DFT results

| compound | space group | system | experiment | method | remark | result |
|---|---|---|---|---|---|---|
| Na2Zn17 | R-3m | - | - | r2SCAN | - | formation energy -0.05 eV per atom |
| Be$_{4}$Si | I4/m, No. 87 | - | - | r2SCAN | - | volume 9.5 Å³ per atom |
| ScLiSb$_{4}$O$_{8}$ | P$\bar{4}$b2, No. 117 | - | - | r²SCAN+rVV10 | - | density 5.13 g/cm³; energy above competing phases -6 meV/atom; cohesive energy 4.84 eV/atom |
| PbSe$_{2}$ | Pa$\bar{3}$, No. 205 | (511) facet | - | r²SCAN+rVV10 | perhaps lowered by a distortion | surface energy 0.37 J/m² |
| Th$_{2}$YAs$_{2}$Se | Immm, No. 71 | spin-orbit: if heavy | - | Ziman's formula (on r²SCAN's electron-phonon coupling, with PBEsol's spin-orbit correction) | - | rise of the phonon-limited resistivity with temperature at 300 K in r2SCAN, with any correction for spin-orbit coupling 0.349 % per K |
| BiRhMg | I4/mmm, No. 139 | - | - | r²SCAN+rVV10 | - | formation energy -0.41 eV per atom |
| SnRh | P$\bar{6}$2m, No. 189 | spin-orbit: if heavy | - | the Boltzmann equation for a metal (r²SCAN, scaled by Ziman's formula, with PBEsol's spin-orbit correction) | - | phonon-limited resistivity at 77 K by Ziman's formula in r2SCAN, with any correction for spin-orbit coupling 1.14 μΩ cm |
| LiAgSb2Se4 | P21/m | - | - | r2SCAN | - | volume 26.4 Å³ per atom |
| In$_{2}$TlSe$_{4}$ | Fd$\bar{3}$m, No. 227 | - | - | r2SCAN | - | bulk modulus 49 GPa |
| TcMoSc$_{5}$C$_{7}$ | Amm2, No. 38 | - | - | r2SCAN | - | shear modulus 85 GPa; Young's modulus 218 GPa |
| ZnHgS$_{2}$ | R3m, No. 160 | - | - | HSE06 | - | computed band gap 1.39 eV |
| PdK$_{2}$P$_{2}$ | Cmcm, No. 63 | - | - | r²SCAN+rVV10 | the magnetic order is undecided | magnetic moment 0.13 μB per atom |
| Sc$_{4}$Si$_{7}$ | Fmm2, No. 42 | - | - | r²SCAN, from the optical spectrum | - | plasma energy of the free electrons 2.93 eV |
| Nb2Ge | Pmmn | - | - | r2SCAN | - | volume 17.2 Å³ per atom |
| Al$_{3}$LiSb$_{2}$Te$_{2}$ | P$\bar{4}$m2, No. 115 | - | - | HSE06 | - | computed band gap 2.01 eV |
| Mg2NiO3 | P-3m1 | (10-12) surface | - | r2SCAN | - | ionization energy 4.44 eV |
| TiMn$_{2}$O$_{6}$ | C2/m, No. 12 | - | - | PBEsol+U | - | static dielectric constant 41.9 |
| V$_{2}$NbSe$_{6}$ | P$\bar{3}$1m, No. 162 | - | - | r²SCAN+rVV10 | - | computed band gap 0.00 eV |
| AgBi8Cu7O8Se2S6 | Pm | gap: HSE06 | - | Meep, on r²SCAN+rVV10 with the gap of HSE06 | - | mask's difference in best focus between two pitches 6.4 nm; contrast of the mask's dense lines 98.3 % |
| InBa$_{2}$Sb$_{3}$Te | Cm, No. 8 | - | - | r2SCAN | - | bulk modulus 34 GPa |
| W$_{2}$V$_{2}$O$_{11}$ | P$\bar{1}$, No. 2 | - | - | r²SCAN+U | - | electronic permittivity 5.44; lowest optical vibration 25 cm⁻¹; highest vibration at Γ, with the longitudinal shift 1077 cm⁻¹; largest principal refractive index 2.50; largest principal Born charge of W 10.92 e |
| SnPtLu | F$\bar{4}$3m, No. 216 | - | - | r2SCAN | - | formation energy -1.11 eV per atom |
| NaLiBeF4 | I-4 | - | - | r²SCAN, of the electrons alone, at long wavelengths | - | birefringence 0.002; refractive index 1.341 |
| Hf2Nb5Tc | Pmm2 | - | - | r2SCAN | - | shear modulus 56 GPa; Young's modulus 151 GPa |
| rutile-type ZrO2 | P42/mnm | (100) surface | ZrO2 (monoclinic, P21/c): mean surface energy = 1.9 J/m² (surface enthalpy, derived from experimental data) | r2SCAN | - | surface energy 1.33 J/m² |
| Pb$_{4}$SrSe$_{5}$ | I4/m, No. 87 | temperature: 600, bands: hse06, carriers: electrons, doping: 19 | - | strained cells' stresses (r²SCAN+rVV10) | - | longitudinal modulus, as AMSET was given it 91 GPa |
| TiSc$_{3}$B$_{8}$ | P6/mmm, No. 191 | spin-orbit: if heavy | - | r2SCAN | - | phonon-limited resistivity at 300 K along the best direction in r2SCAN, with any correction for spin-orbit coupling 9.78 μΩ cm; ratio of the highest to the lowest resistivity by direction in r2SCAN, with any correction for spin-orbit coupling 1.56; phonon-limited resistivity at 77 K by Ziman's formula in r2SCAN, with any correction for spin-orbit coupling 0.27 μΩ cm; rise of the phonon-limited resistivity with temperature at 300 K 0.560 % per K; Drude lifetime of the electrons at 300 K in r2SCAN, with any correction for spin-orbit coupling 19.6 fs; plasma energy in r2SCAN, with any correction for spin-orbit coupling 4.74 eV |
| LiMgMn2GeAs | P4/nmm | (001) surface | - | r2SCAN | - | work function 2.43 eV |
| Ga$_{2}$InOs | P$\bar{4}$2$_{1}$m, No. 113 | - | - | r²SCAN+rVV10 | - | shear modulus 72 GPa; Young's modulus 183 GPa |
| MoPd$_{2}$O$_{4}$ | P2/c, No. 13 | - | - | r2SCAN | - | formation energy -1.30 eV per atom |
| Ga$_{3}$CsS$_{5}$ | P2$_{1}$/c, No. 14 | - | - | r2SCAN | - | electronic permittivity by r2SCAN 4.34 |
| HoNaSe$_{2}$ | R$\bar{3}$m, No. 166 | carriers: electrons | - | a thermal average over PBEsol's bands (fitted to HSE06's) | - | electrons' conductivity mass on HSE06's bands 0.478 mₑ |